hydroxylated α-Al2O3(1-102), with 4.1 terminal OH and 4.1 bridging OH per nm², after replacing 5.8 OH per nm² by Br, surface unit cell of 1.22 nm²
functional: r²SCAN+rVV10
remark: a rebuilt layer, which a real surface needn't reach; the starting surface has a lower form
E_VBM − E_vac for the upper half of the slab: -7.31 eV
conduction band minimum of the slab's upper half relative to vacuum: -2.78 eV

rearranged a-Si₃N₄ with F and NH, loaded with 1.7 adsorbed HF per nm², surface unit cell of 1.16 nm²
functional: HSE06//r²SCAN+rVV10
remark: a rebuilt layer, which a real surface needn't reach; one patch of a glass that a learned potential made
E_VBM − E_vac for the upper half of the slab: -6.93 eV
conduction band minimum of the slab's upper half relative to vacuum: -1.52 eV

diamond(111), with one H on each top C atom, after adsorbing 18.3 O per nm², 0.88 nm² cell
functional: r²SCAN+rVV10
remark: this method missed its lab check on level shifts
E_VBM − E_vac for the upper half of the slab: -4.91 eV

4H-SiC(000-1)–H (one H per topmost C) after Br substitution at 9.2 sites per nm², surface unit cell of 0.98 nm²
functional: r²SCAN+rVV10
remark: a rebuilt layer, which a real surface needn't reach; on the hexagonally stacked one of this polytype's two terraces; this method missed its lab check on level shifts
E_VBM − E_vac for the upper half of the slab: -5.15 eV
conduction band minimum of the slab's upper half relative to vacuum: -3.57 eV

Ge(111), with one Cl on each top Ge atom, after adsorbing 6.4 Cl per nm², 1.25 nm² cell
functional: r²SCAN+rVV10
remark: a rebuilt layer, which a real surface needn't reach; this method missed its lab check on level shifts
E_VBM − E_vac for the upper half of the slab: -6.40 eV
conduction band minimum of the slab's upper half relative to vacuum: -5.52 eV